First-principles data

| formula | space group | theory | result |
|---|---|---|---|
| Ba$_{3}$Mg$_{2}$CdO$_{6}$ | C2, No. 5 | r²SCAN | maximum zone-centre vibrational frequency of the computational cell 627.2 cm⁻¹; mixing energy relative to BaMgO$_{2}$ and BaCdO$_{2}$ in the P3121 structure -0.350 meV/atom |
| ordered Al$_{0.5}$Ga$_{0.5}$P$_{0.5}$Sb$_{0.5}$ | Cc, No. 9 | HSE | maximum zone-centre vibrational frequency of the computational cell 429.8 cm⁻¹; mixing energy relative to Al$_{2}$PSb and Ga$_{2}$PSb in the I-42d structure 2.637 meV/atom |
| ordered Rb$_{0.5}$K$_{0.5}$NbO$_{3}$ | I4mm, No. 107 | r²SCAN | maximum zone-centre vibrational frequency of the computational cell 883.2 cm⁻¹ |
| Zr$_{3}$TeS$_{3}$Se$_{2}$ | Cm, No. 8 | r²SCAN+rVV10 | maximum zone-centre vibrational frequency of the computational cell 312.5 cm⁻¹; mixing energy relative to Zr$_{3}$S$_{4}$Se$_{2}$ and Zr$_{3}$Te$_{4}$Se$_{2}$ in the Cm structure 11.20 meV/atom |
| Ba$_{2}$ZnTeO$_{6}$ | Fm-3m, No. 225 | r²SCAN | maximum zone-centre vibrational frequency of the computational cell 697.7 cm⁻¹ |
| ordered Sr$_{0.25}$Ca$_{0.75}$O | Pm-3m, No. 221 | r²SCAN | maximum zone-centre vibrational frequency of the computational cell 405.8 cm⁻¹; mixing energy relative to SrO and CaO in the Fm-3m structure 44.59 meV/atom |
| Cu$_{2}$ZnGeTeSe$_{3}$ | P1, No. 1 | GGA-PBEsol | maximum zone-centre vibrational frequency of the computational cell 244.4 cm⁻¹; mixing energy relative to Cu$_{2}$ZnGeTe$_{4}$ and Cu$_{2}$ZnGeSe$_{4}$ in the I-4 structure 11.11 meV/atom |
| AlSF | P3m1, No. 156 | HSE06+D3 | maximum zone-centre vibrational frequency of the computational cell 836.0 cm⁻¹ |
| Li$_{4}$Sr$_{3}$SnGeN$_{6}$ | Cm, No. 8 | HSE | maximum zone-centre vibrational frequency of the computational cell 746.9 cm⁻¹ |
| H$_{6}$S$_{2}$IBr | R3m, No. 160 | HSE06+D3 | maximum zone-centre vibrational frequency of the computational cell 2315 cm⁻¹; mixing energy relative to H$_{3}$SBr and H$_{3}$SI in the R3m structure 2.393 meV/atom |
| K$_{2}$ThIBr$_{5}$ | Cm, No. 8 | r²SCAN+D3(BJ) | maximum zone-centre vibrational frequency of the computational cell 178.2 cm⁻¹; mixing energy relative to K$_{2}$ThI$_{6}$ and K$_{2}$ThBr$_{6}$ in the P-31m structure 0.286 meV/atom |
| ordered Rb$_{0.5}$Na$_{0.5}$Br | P4/nmm, No. 129 | LDA | maximum zone-centre vibrational frequency of the computational cell 235.5 cm⁻¹ |
| Cu3Al3SeS5 | P31m | r²SCAN | maximum zone-centre vibrational frequency of the computational cell 519.6 cm⁻¹; mixing energy relative to CuAlSe$_{2}$ and CuAlS$_{2}$ in the P3m1 structure 12.53 meV/atom |
| BaCaScTaO6 | F-43m | r²SCAN | maximum zone-centre vibrational frequency of the computational cell 860.6 cm⁻¹ |
| Cs$_{2}$MgPbS$_{4}$ | I-42m, No. 121 | GGA-PBEsol | maximum zone-centre vibrational frequency of the computational cell 324.4 cm⁻¹ |
| ordered Zn$_{0.75}$Cd$_{0.25}$Se$_{0.25}$S$_{0.5}$Te$_{0.25}$ | Cm, No. 8 | GGA-PBEsol | maximum zone-centre vibrational frequency of the computational cell 301.4 cm⁻¹; mixing energy relative to Zn$_{4}$SeS$_{2}$Te and Cd$_{4}$SeS$_{2}$Te in the Cm structure -14.37 meV/atom; directionally averaged hole effective mass (harmonic mean) 0.260 m₀ |
| Sn$_{3}$PtS$_{4}$Se$_{2}$Te$_{2}$ | P1, No. 1 | r²SCAN+D3(BJ) | maximum zone-centre vibrational frequency of the computational cell 301.1 cm⁻¹; mixing energy relative to Pt$_{2}$S$_{2}$SeTe and Sn$_{2}$S$_{2}$SeTe in the Cm structure -35.62 meV/atom |
| V$_{3}$Pd$_{2}$ | I4/mmm, No. 139 | PET-MAD-S 1.6 (machine-learned potential) | maximum zone-centre vibrational frequency of the computational cell 329.3 cm⁻¹ |
| Cs$_{2}$MgPbSe$_{2}$S$_{2}$ | C2, No. 5 | SevenNet-l3i5 (machine-learned potential) | maximum zone-centre vibrational frequency of the computational cell 297.4 cm⁻¹; mixing energy relative to Cs$_{2}$MgPbSe$_{4}$ and Cs$_{2}$MgPbS$_{4}$ in the I-42m structure 3.020 meV/atom |
| LiCd$_{2}$InTe$_{3}$Se | Cm, No. 8 | HSE | maximum zone-centre vibrational frequency of the computational cell 320.6 cm⁻¹; mixing energy relative to LiCd$_{2}$InTe$_{4}$ and LiCd$_{2}$InSe$_{4}$ in the I-42m structure 6.318 meV/atom |
| ordered K$_{2}$Se$_{0.5}$Te$_{0.5}$ | R-3m, No. 166 | r²SCAN | maximum zone-centre vibrational frequency of the computational cell 127.1 cm⁻¹ |
| NiAgBi$_{2}$ | P-3m1, No. 164 | PET-OMat-S (machine-learned potential) | maximum zone-centre vibrational frequency of the computational cell 172.8 cm⁻¹ |
| CaAg$_{2}$SiSe$_{3}$S | P1, No. 1 | HSE | maximum zone-centre vibrational frequency of the computational cell 502.9 cm⁻¹ |
| Sc2PN | P4/mmm | PET-OMat-S (machine-learned potential) | maximum zone-centre vibrational frequency of the computational cell 436.9 cm⁻¹ |
| KScTe2 | R-3m | r²SCAN | maximum zone-centre vibrational frequency of the computational cell 239.0 cm⁻¹ |
| InNiBi | F-43m | PET-OMat-S (machine-learned potential) | maximum zone-centre vibrational frequency of the computational cell 148.6 cm⁻¹ |
| ordered In$_{0.2}$Al$_{0.6}$Ga$_{0.2}$P$_{0.2}$As$_{0.8}$ | Cm, No. 8 | HSE | maximum zone-centre vibrational frequency of the computational cell 420.1 cm⁻¹; mixing energy relative to InAl$_{4}$PAs$_{4}$ and InGa$_{4}$PAs$_{4}$ in the Cm structure -0.741 meV/atom |
| K$_{2}$CaI$_{4}$ | C2/m, No. 12 | r²SCAN | maximum zone-centre vibrational frequency of the computational cell 179.7 cm⁻¹ |
| cubic BaTiO$_{3}$ | Pm-3m, No. 221 | AM05 | maximum zone-centre vibrational frequency of the computational cell 743.3 cm⁻¹ |
| tetragonal SrZrO$_{3}$ | - | GGA-PBEsol | maximum zone-centre vibrational frequency of the computational cell 797.7 cm⁻¹ |
| AlGaSb2 | P-4m2 | r²SCAN | maximum zone-centre vibrational frequency of the computational cell 329.6 cm⁻¹; mixing energy relative to GaSb and AlSb in the F-43m structure 4.106 meV/atom |
| ordered Al$_{0.5}$Ga$_{0.5}$P | Pmn2$_{1}$, No. 31 | r²SCAN | maximum zone-centre vibrational frequency of the computational cell 461.7 cm⁻¹; mixing energy relative to AlP and GaP in the P42/mnm structure 4.051 meV/atom |